With r2SCAN+rVV10, we obtain for TlMnScSe3 (space group Cmcm, #63) an energy separation to the next valence band of the same spin of 0.08 eV.